First-principles data

Q: What does transition-state theory on ωB97M-V//r²SCAN+rVV10 give for the reaction N-H* + SiHCl3 → N-SiHCl2* + HCl (first ligand exchange) on β-Si3N4(0001) with 6.0 NH2 and 6.0 NH per nm² (1.50 nm² cell) (remark: r2SCAN+rVV10 missed its lab check on barriers; a lower path may exist)?
A: The log10 of the rate constant of crossing the barrier in s⁻¹ (from the adsorbed state, 300 °C) is 7.5 and the log10 of the rate constant of crossing the barrier in s⁻¹ (from the adsorbed state, 400 °C) is 8.1.

Q: What does PBEsol ΔSCF on HSE06 geometries give for an O atom (bonded to 3 Al at 1.79 to 1.85 Å; 2.5 Å from the defect's centre; 1.0 Å into the amorphous Al2O3 from the interface at the N face (000-1) of GaN) at an N vacancy (charge +3; 0.9 Å into the GaN from the interface at the N face (000-1) of GaN) in a stack of Al2O3 film on the GaN(0001) substrate (remark: atoms' shifts narrowly missed their lab check; one small model of the interface; the glass has partly ordered)?
A: The core-level O 1s binding-energy shift (relative to the same atom without the defect) is 1.52 eV, the initial-state part of the O 1s shift (relative to the same atom without the defect) is 1.58 eV and the final-state (screening) part of the O 1s shift (relative to the same atom without the defect) is -0.06 eV.

Task: estimate the TASK on r²SCAN geometries result for diamond (Fd-3m) with In on 3.12% of the C sites (5.5×10²¹ cm⁻³) (periodic array of neutral dopants, at the undoped r2SCAN lattice, no spin-orbit coupling) (remark: not checked against measurements; its carriers are neither clearly free nor bound; the valence band edge is ill-defined).
Answer: theoretical mean energy of the lowest impurity band in the gap (above the valence band edge) 0.10 eV, theoretical bottom of the lowest impurity band in the gap (above the valence band edge) -0.20 eV, theoretical top of the lowest impurity band in the gap (above the valence band edge) 1.48 eV, filling of the lowest impurity band in the gap 97 %, share on In of the lowest impurity band in the gap 28 % and share on In's neighbors of the lowest impurity band in the gap 38 %

Task: estimate the r²SCAN+rVV10 result for initially clean Nb(110) after adsorption of 1.1 Br atoms per nm² (in-plane supercell area: 0.92 nm2) (remark: from a provisional projection).
Answer: mean ICOHP of the intact back bonds to Nb before the modification (surface Nb bonded to 1 Br of the added atoms) -2.13 eV and mean ICOHP of the intact back bonds to Nb after the modification (surface Nb bonded to 1 Br of the added atoms) -2.01 eV

Q: What does DFT-r2SCAN give for an O atom (bonded to 1 In and 2 Ga; 3.28 Å from the defect) at interstitial H (charge -1; as H on metal; nearest metals In at 1.8 Å, Ga at 1.9 Å, In at 2.5 Å, Zn at 2.6 Å and In at 3.2 Å) in amorphous In-Ga-Zn oxide (In:Ga:Zn = 2:3:1) (remark: not checked against measurements; a learned potential made the glass; usually not the lowest form at this charge; without the cell's charged background, about 0.2 eV higher per unit of positive charge; with the core hole its sign may differ)?
A: The initial-state O 1s binding-energy shift (relative to its element's mean in the defect-free film) is 0.55 eV and the initial-state O 1s binding-energy shift (relative to the same atom without the defect) is 0.04 eV.

Q: What does HISS give for a complex of one nitrogen vacancy and 2 hydrogen atoms near the interface of Si3N4 on the polar surfaces of GaN (Ga-face GaN(0001)/Si3N4, interface no. 1, 1.4 Å on the GaN side) (remark: one site in one model; the passivant doesn't stay bonded at the defect; its depth differs with its charge; not checked against measurements)?
A: The binding energy (positive if bound) relative to 2 free H atoms (charge +3 before and after) is 7.31 eV, the binding energy (positive if bound) relative to 2 free H atoms (charge +2 before and after) is 5.62 eV, the binding energy (positive if bound) relative to 2 free H atoms (Fermi level at the VBM of GaN) is 7.31 eV and the binding energy (positive if bound) relative to 2 free H atoms (Fermi level at mid-gap of GaN) is 4.97 eV.

Q: What does r²SCAN+rVV10 give for the band of the bend of SiH bonded to three Ru (the lower in wavenumber of 2 such; one mode per cell) at the reacting site after the step SiH3(NiPr2) → SiH3* + NiPr2* on uncovered (0001) face of ruthenium (slab model with a cell area of 1.0 nm²) (remark: such values missed their lab check in r2SCAN+rVV10; the product may have lower forms)?
A: The harmonic wavenumber is 565 cm-1.

Task: estimate the RPBE//r²SCAN+rVV10 result for the reaction I* + H* → HI(g) (recombinative desorption) at two neighbouring top atoms (Si-I and Ge-H) on otherwise H-terminated Si(111) (1.15 nm² simulation cell) (remark: r2SCAN+rVV10 missed its lab check on barriers; no saddle was found).
Answer: activation barrier 2.48 eV

Q: What does r²SCAN with HSE06 band edges give for K at an interstitial site in ordered In0.5Al0.5P (P-4m2) (dopant-favourable growth limit, μ_K − μ_K(elemental) = -0.84 eV) (remark: a lower state may be missing; not checked against measurements)?
A: The formation energy with Fermi level at valence band top (charge +1) is 2.36 eV and the formation energy with Fermi level in mid gap is 3.50 eV.

Q: What does DFT-r2SCAN give for a substrate-free layer, 2.9 nm thick, parallel to the (100) plane of TaC (Fm-3m) (13-atomic-layer film with current flowing along [011] at 300 K) (remark: not checked against measurements)?
A: The ballistic conductance per width is 38.1 G₀/nm, the ballistic conductance per cross-sectional area is 1.02 ×10¹⁵ S/m², the ratio to the bulk's ballistic conductance per area is 0.947 and the ratio to the bulk's conductivity (at the same constant relaxation time) is 0.884.

Task: estimate the DFT-r2SCAN result for F substituting for O adjacent to a Hf vacancy in hafnon (HfSiO4) (charge -1, C1 symmetry, local vibrational mode: the 2nd highest of 3 found about its light atoms, mainly a stretch of Si-O, in a phonon gap) (remark: its lab check passed, but had no case like this).
Answer: isotope shift of the harmonic wavenumber (¹⁸O in place of ¹⁶O at the defect's O) -26.1 cm-1 and isotope shift of the harmonic wavenumber (³⁰Si in place of ²⁸Si at a Si 1.71 Å from the defect's O) -6.6 cm-1

Task: estimate the PBEsol ΔSCF on r²SCAN geometries result for Be substituting for Ga adjacent to S substituting for O in beta-Ga2O3 (charge +1, on the Ga site with 4 O at 1.84 to 1.87 Å and the O site with 3 Ga at 1.84 to 1.94 Å, atom: S with 1 O at 1.71 Å, 1 Be at 2.14 Å and 2 Ga at 2.34 to 2.61 Å, part of the defect) (remark: such values missed their lab check, which had only other elements).
Answer: core-level S 2p binding-energy shift (relative to S on O's site at charge 0) 2.04 eV

Task: estimate the PBEsol on HSE06 geometries result for C substituting for O adjacent to Cu at an interstitial site in α-Al2O3 (charge 0, spin 1/2, about C1 symmetry, nucleus: O with 4 Al at 1.85 to 2.10 Å and 1 Cu at 2.10 Å, 2.1 Å from the atom with the most spin).
Answer: isotropic ¹⁷O hyperfine coupling a -19.6 MHz, axial ¹⁷O hyperfine coupling b (A∥ = a + 2b) -5.92 MHz, quadrupole coupling eQVzz/h of ¹⁷O 1.53 MHz and net spin on the atom (in its Voronoi cell) 0.033 electrons

Q: What does ωB97M-V/SMD//B3LYP-D4 give for SiGe oxide etching by acid hydrolysis with H3O⁺(aq) (cluster Ge(OH)3-OSiH3, Ge-O bond broken) (cluster-continuum, 1 added explicit waters, etchant at 1 M, addition–elimination via an adduct) (remark: this method missed its lab check; with so few waters the separated reactants lie too high, so the etchant seems too reactive)?
A: The electronic energy of the product complex relative to the separated reactants is -23.6 kJ/mol.

Q: What does DFT-r2SCAN give for an In atom (with a share of the trapped electrons; neighbours O at 2.14, 2.26, 2.27 and 2.34 Å; nearest metal In at 3.00 Å; 4.72 Å from the defect) at interstitial H (charge -1; as a hydroxyl; nearest metals In at 2.4 Å, Zn at 2.4 Å, In at 2.5 Å, Ga at 2.6 Å and In at 3.1 Å) in amorphous In-Ga-Zn oxide (In:Ga:Zn = 3:2:1) (remark: not checked against measurements; a learned potential made the glass; metals trap two of the electrons, and in HSE06 such forms are almost never as stable as charge +1; without the cell's charged background, about 0.2 eV higher per unit of positive charge; with the core hole its sign may differ)?
A: The initial-state In 1s binding-energy shift (relative to its element's mean in the defect-free film) is 0.26 eV and the initial-state In 1s binding-energy shift (relative to the same atom without the defect) is 0.14 eV.

Task: estimate the LAK on r²SCAN geometries result for an O atom (bonded to 2 In and 1 Zn at 1.89 to 2.09 Å) in amorphous indium-zinc oxide (1:2 In:Zn) (undefected host, quenched structure no. 5) (remark: such values missed their lab check; a learned potential made the glass).
Answer: quadrupole coupling C_Q of ¹⁷O 4.28 MHz

Q: What does HSE06-D3(BJ)//r²SCAN+rVV10 give for the reaction Zr(tfac)4* → Zr vacancy + Zr(tfac)4(g) (tfac = trifluoroacetylacetonate) at a top Zr atom (originally bonded to 6 F) on β-ZrF4(100) surface (in-plane supercell area: 1.54 nm2) (remark: not checked against measurements; a state may be metastable; crowded by its periodic images)?
A: The desorption energy of the etch product is 2.62 eV.

Task: estimate the LAK on r²SCAN geometries result for an In atom (bonded to 5 O; 3.99 Å from the defect) at an O vacancy (charge +2; the missing O was bonded to 3 Ga; nearest metals Ga at 2.4 Å, Ga at 2.8 Å, Ga at 2.9 Å, Ga at 3.2 Å and Ga at 3.3 Å) in non-crystalline In–Ga–Zn oxide with [In]:[Ga]:[Zn] = 1:4:1 (remark: such values missed their lab check, which had only other elements; a learned potential made the glass; includes a lasting rearrangement of the glass).
Answer: quadrupole coupling C_Q of ¹¹⁵In 103 MHz

Q: What does binary-encounter-Bethe (BEB) theory on G0W0 levels//ωB97X-D3(BJ) give for gaseous ZnMe(CH2Ph) (name: (benzyl)(methyl)zinc) (remark: not checked against measurements)?
A: The electron energy at the peak of the ionization cross section is 74 eV.

Task: estimate the RPBE//r²SCAN+rVV10 result for the reaction PH2* → PH* + H* (decomposition of an adsorbed fragment; the group's H moves to a surface C atom that is bonded to its site) at two bonded surface atoms (C-PH2 and bare C) on diamond(110) surface, elsewhere covered by H (computational cell spanning 1.07 nm^2) (remark: r2SCAN+rVV10 missed its lab check on barriers).
Answer: activation barrier 0.68 eV and reverse barrier 1.29 eV

Task: estimate the PBEsol on HSE06 geometries result for N on O's site next to O on N's site in Si2N2O (Cmc21) (charge +1, spin 1/2, about C1 symmetry, nucleus: N with 3 Si at 1.69 to 1.74 Å, 2.78 Å from the atom with the most spin).
Answer: isotropic ¹⁴N hyperfine coupling a 0.61 MHz, axial ¹⁴N hyperfine coupling b (A∥ = a + 2b) 2.73 MHz, quadrupole coupling eQVzz/h of ¹⁴N -1.77 MHz and net spin on the atom (in its Voronoi cell) 0.049 electrons

Q: What does r²SCAN-D4/SMD//B3LYP-D4 with 12 explicit outer waters give for the reaction [Ti(H2O)6]³⁺ + C2H3O2⁻ ⇌ [Ti(C2H3O2)(H2O)5]²⁺ + H2O in aqueous solution (ligand, in any protonation state: acetate) (remark: the same calculation in ωB97M-V/SMD missed its lab check; the method's mean absolute error on like measurements is 2.9 log units)?
A: The log10 of the binding constant at 25 °C is 4.1.

Task: estimate the LAK on r²SCAN geometries result for a Ga atom (bonded to 4 O at 1.83 to 1.85 Å) (the higher in coupling of 2 such) in amorphous gallium-zinc oxide (5:1 Ga:Zn) (undefected host, quenched structure no. 6) (remark: such values missed their lab check; a learned potential made the glass; the sign means little, as η is near 1).
Answer: quadrupole coupling C_Q of ⁷¹Ga -14.8 MHz

Q: What does r²SCAN+rVV10 give for a Cl atom (bonded to Hf of the surface) of reacted GeCl4 (split into Cl3Ge (on O) and Cl (on Hf)) on a-HfO2 functionalized with OH at 6.7 groups/nm² (surface coverage 0.84 nm⁻²) (remark: one small patch, and a learned potential made the glass; other products may be lower)?
A: The bond length Cl-Hf (to the surface) is 2.51 Å and the height above the adsorbate-free surface's top heavy atom is 0.8 Å.